According to HSE06, monoclinic Cu₂Ga₂Te₃S (space group C2, No. 5) has a calculated direct band gap of 1.48 eV.
At the r²SCAN level, a neutral Mg vacancy in hexagonal Mg₂Ni₃Pt (space group P6₃/mmc, No. 194) (Mg-rich) shows a formation energy of 2.40 eV.
At the r²SCAN level, tetragonal BaGdNi₄Si₄ (space group P4/mmm, No. 123) shows a weighted surface energy γ̄ (Wulff shape) of 1.22 J/m^2, an area fraction of the dominant facet family in the Wulff shape of 27 %, a flatness of the equilibrium crystal habit of 1.47, an elongation of the equilibrium morphology of 1, a Wadell sphericity of the Wulff polyhedron of 0.93 and a ΔE_f (5 nm particle) of -0.490 eV/atom.
According to PBEsol against the same mixture relaxed again, AuInTe2 (space group I-42d) (compare: mixture) has a PBEsol energy relative to the mixture of competing phases of 12 meV/atom.
At the HSE06 level, triclinic BiTaO₄ (space group P1̄, No. 2) shows a magnetic moment per atom of 0.00 μB/atom.
At the r²SCAN level, orthorhombic BaYAgSe₃ (space group Cmcm, No. 63) shows a ΔE_f of -1.81 eV/atom.
According to r2SCAN+rVV10, orthorhombic As₂Te₃ (space group Pnma, No. 62) has a D_calc of 5.83 g/cm3, an E_hull (compound itself excluded from the hull) of 19 meV/atom and an E_coh per atom of 2.71 eV/atom. Experimentally, As2Te3 (C2/m) has a density of 6 g/cm³ (300 K) and a cohesive energy of 2.64 eV per atom (heats of formation).
According to r²SCAN, Li3Ti3V5Co8Si8 (space group R3m) has a shear modulus of elasticity of 120 GPa and an E-modulus of 296 GPa.
According to HSE06, YScO3 (space group P63cm) has a calculated direct band gap of 4.87 eV and a calculated E_g (with SOC) of 4.87 eV. As measured, YScO3 (phase not stated) has a band gap of 5.8 eV (film, co-sputtered on Ge).
According to r²SCAN, rhombohedral Ni₂Sn₄Te (space group R3̄m, No. 166) has a magnetic moment per atom of 0.00 μB/atom.
At the r2SCAN+rVV10 level, K2AgBi (space group Cmcm) shows a magnetic moment per atom of 0.00 μB/atom.
At the r²SCAN level, triclinic Hf₇ZrO₁₆ (space group P1̄, No. 2) shows an average volume per atom of 11.6 Å^3/atom.
At the r²SCAN level, Ta4Co3Au2 (space group I4/mmm) shows a shear modulus of elasticity of 65 GPa and an E-modulus of 176 GPa.
At the r²SCAN level, NaCu2Ta4O12 (space group Immm) shows a ΔE_f of -2.56 eV/atom.
At the r²SCAN level, tetragonal Fe₂Co₃Pd₅ (space group P4/mmm, No. 123) shows a magnetic moment per atom of 1.30 μB/atom.
At the r²SCAN level, the (114) surface of BiAsO4 (space group I41/a) shows a surface formation energy of 0.64 J/m^2.
At the r²SCAN level, a rhombohedral NaGaSiO₄(31̄2̄1) slab (space group R3, No. 146) (remark: perhaps lowered by a distortion) shows a surface formation energy of 1.32 J/m^2.
According to HSE06, triclinic BiNiO(AsO₄) (space group P1̄, No. 2) has a maximum magnetic moment on an individual atom of 1.73 μ_B, a μ_0M_s of 0.00 T and an energy gain of the FM state over the most stable alternative spin configuration of -3 meV per magnetic atom.
At the r²SCAN level, tetragonal TaAsO₄ (space group I4̄, No. 82) shows a magnetic moment per atom of 0.00 μB/atom.
At the r²SCAN level, Nd3AcCu4O12 (space group Im-3) shows a shear modulus of elasticity of 86 GPa and an E-modulus of 222 GPa.
According to PBEsol, Ti10Hg7N6 (space group R3m) has a magnetic moment per atom of 0.00 μB/atom.
According to r2SCAN+U, orthorhombic FeTi₂O₅ (space group Cmcm, No. 63) has a maximum magnetic moment on an individual atom of 3.40 μ_B, a μ_0M_s of 0.00 T and an energy gain of the FM state over the most stable alternative spin configuration of -13 meV per magnetic atom.
According to r²SCAN, a neutral O vacancy in rhombohedral Pb₃CdRu₄O₁₄ (space group R3̄m, No. 166) (O-rich) has a formation energy of 0.44 eV.
According to r²SCAN, a monoclinic Ca₅La₂Ti₈O₂₄(001) slab (space group Pm, No. 6) (remark: may be polar) has a surface formation energy of 1.16 J/m^2.
At the r²SCAN level, rhombohedral CaScHf₃N₅ (space group R3m, No. 160) shows a ΔE_f of -1.96 eV/atom.
According to r²SCAN, a tetragonal Ca₂Pd₇Al(112) slab (space group P4/mmm, No. 123) has a surface formation energy of 1.38 J/m^2.
At the r²SCAN level, NaSr14B5N15 (space group P4/m) shows a shear modulus of elasticity of 18 GPa and an E-modulus of 50 GPa.
At the r2SCAN+U+rVV10 level, triclinic Mn₁₃(As₃O₆)₄(OH)₁₄ (space group P1̄, No. 2) shows a shear modulus of elasticity of 15 GPa and an E-modulus of 38 GPa.
At the r²SCAN level, cubic Mn₄Rh₃Te₄ (space group P4̄3m, No. 215) (elements: metals) (remark: another defect is cheaper) shows a minimum site-exchange energy of two unlike atoms of 1.95 eV.
At the r²SCAN level, tetragonal KSr₂Nb₃Ru₈Sn₅ (space group P4/mmm, No. 123) shows a D_calc of 7.49 g/cm3, an E_hull (compound itself excluded from the hull) of 12 meV/atom, an E_coh per atom of 5.14 eV/atom and a total DOS at the Fermi energy of 0.18 per eV per atom.
At the r²SCAN level, rhombohedral Ti₃C₂Bi₂ (space group R3̄m, No. 166) shows an average volume per atom of 17.2 Å^3/atom.
At the PBEsol level, a tetragonal VPt₈(301) slab (space group I4/mmm, No. 139) shows a surface formation energy of 2.00 J/m^2.